At the r2SCAN+rVV10 level, BaCaBiF7 in P21/c shows a bulk modulus B of 47 GPa.
According to r²SCAN, In2Ni3S2 shandite has an excess of occupied over unoccupied states in the immediate vicinity of EF of 9.2 % and a min(DOS just below EF, DOS just above EF) of 0.39 per eV per atom.
At the r²SCAN level, the (201) surface of Sc2Mn3Al in C2 shows a surface energy γ of 1.76 J/m².
According to HSE06, BeGeAs2 in I-42d has a calculated minimum direct band gap of 1.71 eV and a calculated electronic band gap Eg with SOC included of 1.18 eV.
At the r²SCAN level, the (102) surface of strontium calcium silicide SrCaSi in #62 shows a surface energy γ of 0.79 J/m².
At the r²SCAN level, Ca2GeO4 in #164 shows a volumetric mass density of 3.52 g/cc, a formation energy with respect to competing phases of 80 meV/atom and a cohesive energy of the solid of 5.50 eV per atom. In experiments on Ca2GeO4 (α), the density is 3.62 g/cm³.
According to r2SCAN+rVV10, 2H-GaAs has an energy of the rocksalt phase relative to this phase of 373 meV/atom.
At the r2SCAN+DMFT at 600 K with a fixed double counting, paramagnetic level, the chromium germanide CrGe in #198 shows a band gap of the paramagnetic state from DMFT of 0.0 eV, a DMFT instantaneous local magnetic moment of 2.52 μB and a DMFT local moment m_loc on long timescales of 1.48 μB.
At the r2SCANh level, YS2 in C2/m shows a mean atomic volume of 22.9 Å³/atom.
At the r²SCAN level, L21 GaNbCo2 shows a maximum local magnetic moment of 1.18 μB, a magnetic polarization J of 0.45 T, a Fermi-level spin polarization magnitude of 100 % and an E(lowest non-FM order) − E(FM) of 121 meV per magnetic atom. Experiment gives it a saturation moment per atom of 0.347 μB (at 4.2 or 5 K).
At the r²SCAN level, the niobium vanadium boride NbVB3 in #63 shows a bulk modulus B of 292 GPa.
At the r²SCAN level, intermetallic FePd12Sn3 in #123 shows an elastic shear modulus of 56 GPa and an elastic modulus of 151 GPa.
According to r²SCAN, intermetallic Co2MnSn in #216 has a volumetric mass density of 8.65 g/cc, a formation energy with respect to competing phases of 219 meV/atom, a cohesive energy of the solid of 3.90 eV per atom and a density of states at the Fermi level of 0.84 per eV per atom.
According to r2SCAN+rVV10, the tin selenide SnSe3 in #11 has a volumetric mass density of 5.37 g/cc, a formation energy with respect to competing phases of 148 meV/atom, a cohesive energy of the solid of 3.05 eV per atom and a density of states at the Fermi level of 0.11 per eV per atom.
At the r²SCAN level, intermetallic MoRu4Ga3 in #229 shows an elastic shear modulus of 92 GPa and an elastic modulus of 245 GPa.
At the r2SCAN+rVV10 level, the (112) surface of Al2CS in #122 (remark: may be polar) shows a surface energy γ of 2.34 J/m².